Formula  Symmetry  Case  Theory  Remark  Result
α-aluminum oxide  -  vacancy-Hf pair (V_Al–Hf_Al), charge +1, spin 3/2, about C1 symmetry, nucleus: O with 3 Al at 1.89 to 1.95 Å, 3.23 Å from the atom with the most spin  DFT-HSE06  the ground state is unsure  principal component of A(¹⁷O) with the smallest absolute value 23.4 MHz; principal component of A(¹⁷O) with the second-largest magnitude 24.3 MHz; oxygen-17 hyperfine interaction tensor eigenvalue farthest from zero -98.8 MHz; core-polarization contribution to the ¹⁷O isotropic hyperfine coupling constant 34.6 MHz
Si0.5Ge0.5(100)-p(2×2) buckled-dimer surface, no adsorbates  -  etch step (*Ge)2(*SiF)GeF → the surface without it + GeF2(g) (GeF2 leaving, with its neighbour's F; once the site has reacted with 1 F2), simulation cell of 1.22 nm²  RPBE//r2SCAN+rVV10  r2SCAN+rVV10 missed its lab check on desorption; for the first to leave a perfect terrace; one random arrangement of the alloy; other bonds change too  energy of reaction to form the isolated products 3.37 eV; E_des of the gaseous product 0.32 eV
reaction Al(CH3)3* → Al(CH3)2* + CH3* on Al/Ni-terminated NiAl(110) precovered with 1.2 dmap per nm²  -  1.64 nm² cell, dmap: 1-dimethylamino-2-propoxide  harmonic transition-state theory on r2SCAN+rVV10//rev-vdW-DF2  the same calculation in rev-vdW-DF2 missed its lab check on clean surfaces' barriers; counts from the reactant's rearranged layer; the top may be too high, as its layer is in a higher form than the reactant's; the search may have missed a lower arrangement of the layer; may be too fast, as any rise to the separated fragments isn't counted  log10(reaction probability per collision from the gas) at 300 °C, site blocking by the layer ignored 0.0
Si(100)-(2×1):F with one F per dimer Si atom  -  one impact of a neutral 25 eV Xe atom, incident along the surface normal, aim point 0.1 Å from the topmost Si, trajectory 0.59 Å from F (1.5 Å above the top) and 0.10 Å from a top Si, T = 0 K, depth measured down from the topmost host atom (negative above)  r2SCAN molecular dynamics  one trajectory, not a mean  depth coordinate of the projectile at time 60.7 fs -1.93 angstrom; depth coordinate of the projectile at time 76.7 fs -1.31 angstrom; depth coordinate of the projectile at time 131.9 fs -0.06 angstrom; depth coordinate of the projectile at time 257.3 fs 0.32 angstrom; depth coordinate of the projectile at time 374.3 fs -1.32 angstrom; depth coordinate of the projectile at time 440.3 fs -2.57 angstrom
B20 ruthenium monosilicide  -  interstitial Au atom  DFT-HSE06  an unsure finite-size correction; a lower state may be missing; a charge may not be stable; this method missed its lab check on levels  zero-phonon line for hole capture in charge state -1 0.45 eV; Franck–Condon shift for hole capture at charge -1 0.09 eV; photoluminescence peak energy for radiative recombination of a valence-band hole with the defect in charge state -1 0.36 eV; PL FWHM (300 K, hole capture, initial charge -1) 0.16 eV
RuCl2(CO)3* + AlH3* → RuCl(CO)3* + AlH3Cl* on Ru(0001)  -  -  harmonic transition-state theory on rev-vdW-DF2  this method missed its lab check on barriers; a ligand is bound by another atom than usual; the saddle has no imaginary mode on a rigid slab; the saddle is mainly another motion than the bond's breaking  300 °C reverse rate constant per site at unit coverages, log10(k/s⁻¹) -0.1
rearranged fluorinated hex-La2O3(0001) carrying F and 5.0 adsorbed HF per nm²  -  surface area of 1.20 nm² per cell  rev-vdW-DF2//r2SCAN+rVV10  a rebuilt layer, which a real surface needn't reach  change in vacuum level on surface modification, aligned to the potential in the slab interior -0.54 eV
amorphous In-Ga oxide (In:Ga = 1:5)  -  Ga atom (bonded to 4 O; 3.55 Å from the defect) at interstitial H (charge +1; as a hydroxyl; nearest metals Ga at 2.3 Å, In at 2.6 Å, Ga at 2.7 Å, In at 2.9 Å and In at 2.9 Å)  LAK on r2SCAN geometries  such values missed their lab check; a learned potential made the glass  quadrupole interaction constant C_Q of the ⁷¹Ga nucleus 32.9 MHz
reaction Al(CH3)3* → Al(CH3)2* + CH3* on Al-terminated θ-CuAl2(001) precovered with 2.2 Me-amd per nm²  -  1.83 nm² cell, Me-amd: N,N'-dimethylacetamidinate  harmonic transition-state theory on r2SCAN+rVV10//rev-vdW-DF2  the same calculation in rev-vdW-DF2 missed its lab check on clean surfaces' barriers; the layer has a lower arrangement that the search missed  decadic logarithm of the forward rate coefficient in s⁻¹ at 200 °C 6.6; decadic logarithm of the forward rate coefficient in s⁻¹ at 300 °C 7.4; decadic logarithm of the forward rate coefficient in s⁻¹ at 400 °C 8.0; 300 °C reverse rate constant per site at unit coverages, log10(k/s⁻¹) 6.2; log10(reaction probability per collision from the gas) at 300 °C, site blocking by the layer ignored -0.1
the first transition state in the aqueous cleavage of the Al-N bond of Al(OH)2(H2O)-NHAl(OH)2(H2O) (a cluster model of AlN) by H2SO4  -  3 further explicit waters, etchant at 1 mol/L, its parts already together, a path on which the metal first binds the new group; at this point: Al-O forms  B3LYP-D4/C-PCM  -  Al-N bond distance (bond to the leaving group) 1.888 angstrom; magnitude of the imaginary wavenumber 76 cm^-1; length of the partially formed Al-O bond 2.683 angstrom; ∠(forming bond, bond to LG) 74 °
a regular C-C bond with added Cl near the interface of SiO2 on the polar faces of 4H-SiC (model 4)  -  1.1 Å into the 4H-SiC from interface 1, the Si face, (0001), of 4H-SiC against SiO2  DFT-r2SCAN  one site in one model; the passivant doesn't stay bonded at the defect; its depth differs with its charge; not checked against measurements  detachment energy of chlorine as a free atom, with the charge state staying at -1 3.14 eV; energy released on binding a free Cl atom with the Fermi level in the middle of the 4H-SiC band gap 0.70 eV; binding energy with respect to free atomic chlorine for a Fermi level at the 4H-SiC conduction-band edge (positive means favourable) 2.00 eV
Si2N2O  Cmc21  V migration by the interstitial mechanism, path: the lowest for long-range travel along one line, charge +2  DFT-HSE06  a rival form or path lies close; the supercell may bias an open shell's anisotropy; not checked against measurements  strain derivative of the migration barrier for biaxial strain in the (001) plane (tensile positive) -102 meV/%; slope of the hopping barrier versus tensile strain for uniaxial loading along [100] 16 meV/%